Crystal	Symmetry	Theory	Computed minimum direct band gap with spin-orbit coupling [eV]
C5H6Cl2HgI2N2	P-1	r2SCAN+rVV10	3.25
CaYAuTe3	Pnma	r2SCAN+rVV10	0.85
Bi2MgSe4	Fd-3m	r2SCAN+rVV10	1.59
HgF	I4/mmm	r2SCAN+rVV10	2.93
K2Re3Se6	C2/c	r²SCAN	1.37
CsNa2TlCl6	R3	r2SCAN+rVV10	2.57
ThCoSb	F-43m	r²SCAN	0.94
PtCOI2	C2/c	r2SCAN+rVV10	1.79
C16H8O9Sn3	P-1	r2SCAN+rVV10	2.37
Tl4TeBr2	I-42d	r2SCAN+rVV10	1.17
Ba2SrWO6	Fm-3m	r²SCAN	3.29
Li2PbCeCl8	P-1	r2SCAN+rVV10	0.94